First-principles data

crystal  space group  system  functional  result
V3Mn6Zn2Cd  Cmmm  -  PBEsol+DMFT  largest lasting magnetic moment of any d shell in the paramagnetic regime 2.581 Bohr magnetons; maximum short-time (τ = 0) d-shell moment 3.074 Bohr magnetons
strontium nickel copper antimonide (Sr₂NiCuSb₂)  #187  -  PBEsol+DMFT  largest lasting magnetic moment of any d shell in the paramagnetic regime 0.310 Bohr magnetons; maximum short-time (τ = 0) d-shell moment 0.939 Bohr magnetons; mass enhancement m*/m 1.792
PtMn intermetallic  #123  -  PBEsol+DMFT  largest lasting magnetic moment of any d shell in the paramagnetic regime 3.939 Bohr magnetons; maximum short-time (τ = 0) d-shell moment 4.042 Bohr magnetons
CoRh2Pd  I-4m2  -  PBEsol+DMFT  largest lasting magnetic moment of any d shell in the paramagnetic regime 1.533 Bohr magnetons; maximum short-time (τ = 0) d-shell moment 1.906 Bohr magnetons; mass enhancement m*/m 2.830
Ti₆Nb₂Pd₃Pt intermetallic  #107  -  PBEsol+DMFT  largest lasting magnetic moment of any d shell in the paramagnetic regime 0.322 Bohr magnetons; maximum short-time (τ = 0) d-shell moment 1.766 Bohr magnetons; mass enhancement m*/m 1.213
PdPtF6  R-3  -  PBEsol+DMFT  largest lasting magnetic moment of any d shell in the paramagnetic regime 1.765 Bohr magnetons; maximum short-time (τ = 0) d-shell moment 1.834 Bohr magnetons
TiS2  Pa-3  -  PBEsol+DMFT  largest lasting magnetic moment of any d shell in the paramagnetic regime 0.050 Bohr magnetons; maximum short-time (τ = 0) d-shell moment 1.393 Bohr magnetons; mass enhancement m*/m 1.127
A15 V3Ge  Pm-3n  -  PBEsol+DMFT  largest lasting magnetic moment of any d shell in the paramagnetic regime 0.317 Bohr magnetons; maximum short-time (τ = 0) d-shell moment 1.889 Bohr magnetons; mass enhancement m*/m 1.328
Cr₃Al intermetallic  #225  lattice parameters set to Co₃Al values  PBEsol+DMFT  largest lasting magnetic moment of any d shell in the paramagnetic regime 0.634 Bohr magnetons; maximum short-time (τ = 0) d-shell moment 2.111 Bohr magnetons; mass enhancement m*/m 1.583
gamma-titanium aluminide  #123  -  PBEsol+DMFT  largest lasting magnetic moment of any d shell in the paramagnetic regime 0.307 Bohr magnetons; maximum short-time (τ = 0) d-shell moment 1.661 Bohr magnetons; mass enhancement m*/m 1.304
Ti2Sn  I4/mmm  +3.6% shear strain between [001] and [100]  PBEsol+DMFT  largest lasting magnetic moment of any d shell in the paramagnetic regime 0.198 Bohr magnetons; maximum short-time (τ = 0) d-shell moment 1.683 Bohr magnetons; mass enhancement m*/m 1.229
Mn₃Cu intermetallic  #221  -  PBEsol+DMFT  largest lasting magnetic moment of any d shell in the paramagnetic regime 1.397 Bohr magnetons; maximum short-time (τ = 0) d-shell moment 2.414 Bohr magnetons; mass enhancement m*/m 3.030